Simulation summary

formula; space group; system; method; remark; energy of formation [eV/atom]
ThCrS3; Pnma, No. 62; -; GGA-PBEsol; not the ground state; -1.45
CuAg3Si2Se6; P1, No. 1; -; GGA-PBEsol; -; -0.21
HfPtS4; C2/m; -; DFT-LDA; -; -1.17
InAl3Ga2Se5S; Cm, No. 8; -; r2SCAN+D3(BJ); -; -0.79
Sn2ZrF8; C2/m, No. 12; sheet, 1-layer-thick film; DFT-LDA; doubtful: it includes the strain energy of another functional's geometry; -3.08
ordered Cd0.4Zn0.6Se0.4Te0.6; Cm, No. 8; -; PET-OMat-S (machine-learned potential); -; -0.54
FePd6Zn5; C2/m, No. 12; -; GGA-PBEsol; -; -0.46
Nb2Sn3S6Se4; Cm, No. 8; sheet, 1-layer-thick film; MS2; doubtful: it includes the strain energy of another functional's geometry; -0.59
FeMnPtPd2Ni3; Pm, No. 6; -; HSE; doubtful: the cell isn't fully relaxed; -0.29
MoRu3Al2; P4/mmm, No. 123; -; HSE; doubtful: it includes the strain energy of another functional's geometry; -0.61
Mg2HgZn2Se5; I-4m2; -; r²SCAN; -; -0.96
PtCo3Al4; Im-3m, No. 229; -; GGA-PBEsol; -; -0.67
In6BiSb2Se3; C2/m, No. 12; -; BEEF-vdW; -; -0.21
Hf2TiSe6; P-31m, No. 162; -; PET-OMat-S (machine-learned potential); doubtful: it includes the strain energy of another functional's geometry; -1.25
HoFe3BC; P6_3/mmc, No. 194; -; GGA-PBEsol; -; -0.31
Ba2CaAl2P4; C2/m; -; PET-MAD-S 1.6+D3(BJ) (machine-learned potential); -; -1.20
SrRu2O6; P-31m, No. 162; -; HSE; doubtful: a missing or small moment may come from starting with too little spin, or none; -1.29
LaRuFeSi2; I-4m2, No. 119; -; r2SCAN-L; doubtful: it includes the strain energy of another functional's geometry; -0.67
Zn2GaNO2; Cmc21; -; GGA-PBEsol; -; -1.19
Ag2Cu3; I4/mmm, No. 139; -; DFT-LDA; doubtful: it includes the strain energy of another functional's geometry; 0.08
Au3AgCu2; P4/mmm; -; BEEF-vdW; doubtful: it includes the strain energy of another functional's geometry; -0.02
CaGe2As2; R-3m; sheet, 1 layer; MS-PBEl; doubtful: it includes the strain energy of another functional's geometry; -0.34
PbGeSi3; Imm2, No. 44; -; HSE; doubtful: it includes the strain energy of another functional's geometry; 0.23
Co3Ag; Pmmn, No. 59; -; HSE; -; 0.06